DFT results

## tetragonal Mg$_4$ScSe$_5$(100) slab in I4/mmm, 7.7 Å film
HSE06 hybrid DFT results
density of electronic states g(E) within roughly 0.2 eV on either side of the Fermi level: 0.195 states/eV per atom

## monoclinic CuBr$_2$ in C2/m, two-dimensional (2D) nanosheet, 3 layers
rev-vdW-DF2 results
density of electronic states g(E) within roughly 0.2 eV on either side of the Fermi level: 0.720 states/eV per atom

## monoclinic PtCuAl$_4$(100) slab in C2/m, 13.4 Å film
HSEsol results
density of electronic states g(E) within roughly 0.2 eV on either side of the Fermi level: 0.331 states/eV per atom

## orthorhombic Pd$_2$In(001) slab in Pnma, 12.4 Å film
DFT (PBEsol) results
density of electronic states g(E) within roughly 0.2 eV on either side of the Fermi level: 0.375 states/eV per atom

## orthorhombic TiCo(100) slab in Pnma, 10.4 Å film
r2SCAN meta-GGA results
density of electronic states g(E) within roughly 0.2 eV on either side of the Fermi level: 0.779 states/eV per atom

## Zr6N5O in C2/m, (010) surface, 9.7 Å film
BLYP results
density of electronic states g(E) within roughly 0.2 eV on either side of the Fermi level: 0.568 states/eV per atom

## orthorhombic W$_2$Mo(010) slab in Cmcm, 13.3 Å film
DFT-LDA results
density of electronic states g(E) within roughly 0.2 eV on either side of the Fermi level: 0.656 states/eV per atom

## rhombohedral La$_2$PtAl(11$\bar{2}$0) slab in R3m, 9.1 Å film
optPBE-vdW results
density of electronic states g(E) within roughly 0.2 eV on either side of the Fermi level: 1.037 states/eV per atom

## SnAs, slab cut parallel to the (110) plane, about 12 Å thick
DFT (PBEsol) results
density of electronic states g(E) within roughly 0.2 eV on either side of the Fermi level: 0.439 states/eV per atom

## hexagonal TiCoSn(11$\bar{2}$0) slab in P6$_3$/mmc, 8.8 Å film
DFT-LDA results
density of electronic states g(E) within roughly 0.2 eV on either side of the Fermi level: 1.106 states/eV per atom

## rhombohedral Sc$_4$IrCoNi$_2$(11$\bar{2}$0) slab in R$\bar{3}$m, 4.4 Å film
HSE06 hybrid DFT results
density of electronic states g(E) within roughly 0.2 eV on either side of the Fermi level: 0.613 states/eV per atom

## rhombohedral LaNi$_2$Ga(11$\bar{2}$0) slab in R$\bar{3}$m, 12.4 Å film
HSE06 hybrid DFT results
density of electronic states g(E) within roughly 0.2 eV on either side of the Fermi level: 0.514 states/eV per atom

## Mg5PdAg4 in P4/mmm
rev-vdW-DF2 results
density of electronic states g(E) within roughly 0.2 eV on either side of the Fermi level: 0.309 states/eV per atom

## Mg5HfAu6 in C2/m, (100) surface, 20.9 Å film
DFT (PBEsol) results
density of electronic states g(E) within roughly 0.2 eV on either side of the Fermi level: 0.386 states/eV per atom

## UAs in Pm-3m, (110) surface, 14.6 Å film
r²SCAN+SOC results
density of electronic states g(E) within roughly 0.2 eV on either side of the Fermi level: 0.899 states/eV per atom
maximum spin magnetic moment on a single atom: 2.708 Bohr magnetons
largest absolute orbital contribution to an atom's magnetic moment: 1.205 Bohr magnetons

## orthorhombic Sc$_2$Pd$_2$Ga in Immm
HISS results
density of electronic states g(E) within roughly 0.2 eV on either side of the Fermi level: 0.425 states/eV per atom

## ThCr2Si2-type GdIr$_2$Si$_2$(100) slab, 4.0 Å film
DFT (PBEsol) results
remark: not the ground state
density of electronic states g(E) within roughly 0.2 eV on either side of the Fermi level: 0.785 states/eV per atom
degree of spin polarisation around E$_F$: -8.17 %
maximum spin magnetic moment on a single atom: 6.942 Bohr magnetons

## monoclinic Y$_5$CS$_5$(100) slab in C2/m, 17.2 Å film
r²SCAN+rVV10 results
density of electronic states g(E) within roughly 0.2 eV on either side of the Fermi level: 0.243 states/eV per atom

## monoclinic PtSnV$_2$Se$_8$ in C2/m, two-dimensional (2D) nanosheet, 1 layer
rVV10 results
density of electronic states g(E) within roughly 0.2 eV on either side of the Fermi level: 0.539 states/eV per atom
degree of spin polarisation around E$_F$: 79.71 %
maximum spin magnetic moment on a single atom: 1.213 Bohr magnetons

## Ni2SnTe2 in P63/mmc
HSE06+D3(BJ) results
density of electronic states g(E) within roughly 0.2 eV on either side of the Fermi level: 0.459 states/eV per atom

## YAuCuSi2 in I-4m2, (100) surface, 8.1 Å film
HSEsol results
remark: doubtful
density of electronic states g(E) within roughly 0.2 eV on either side of the Fermi level: 0.309 states/eV per atom

## monoclinic MgZn$_2$(001) slab in C2/c, 9.7 Å film
r2SCAN meta-GGA results
density of electronic states g(E) within roughly 0.2 eV on either side of the Fermi level: 0.270 states/eV per atom

## tetragonal Nb$_2$Pd(100) slab in I4/mcm, 6.3 Å film
BEEF-vdW results
density of electronic states g(E) within roughly 0.2 eV on either side of the Fermi level: 1.218 states/eV per atom

## tetragonal Sr$_2$Ca$_2$In$_2$N(110) slab in I4$_1$/amd, 9.1 Å film
r²SCAN+D3(BJ)-ATM results
density of electronic states g(E) within roughly 0.2 eV on either side of the Fermi level: 0.360 states/eV per atom

## La3IrNi2Zn3, (10-10) film, about 12 Å thick (on the ordered crystal's own axes)
r2SCAN meta-GGA results
density of electronic states g(E) within roughly 0.2 eV on either side of the Fermi level: 0.697 states/eV per atom

## tetragonal CaZrP(100) slab in P4/nmm, 6.2 Å film
DFT-LDA results
density of electronic states g(E) within roughly 0.2 eV on either side of the Fermi level: 1.004 states/eV per atom

## MgAgCu in P4/nmm, (100) surface, 7.6 Å film
DFT-LDA results
density of electronic states g(E) within roughly 0.2 eV on either side of the Fermi level: 0.341 states/eV per atom

## rhombohedral Hf$_3$C$_2$(11$\bar{2}$0) slab in R$\bar{3}$m, 9.8 Å film
DFT (PBEsol) results
density of electronic states g(E) within roughly 0.2 eV on either side of the Fermi level: 0.648 states/eV per atom

## orthorhombic Pd$_5$Te(100) slab in Cmmm, 8.1 Å film
TM results
density of electronic states g(E) within roughly 0.2 eV on either side of the Fermi level: 0.928 states/eV per atom

## tetragonal Sc$_5$Ru$_4$In(101) slab in P4/mmm, 9.4 Å film
r2SCAN meta-GGA results
remark: doubtful
density of electronic states g(E) within roughly 0.2 eV on either side of the Fermi level: 0.775 states/eV per atom

## tetragonal Y$_3$Ge$_2$(100) slab in P4/mbm, 7.5 Å film
r2SCAN meta-GGA results
density of electronic states g(E) within roughly 0.2 eV on either side of the Fermi level: 1.251 states/eV per atom

## cubic ZrIrNiAl(110) slab in F$\bar{4}$3m, 8.8 Å film
DFT-LDA results
density of electronic states g(E) within roughly 0.2 eV on either side of the Fermi level: 0.667 states/eV per atom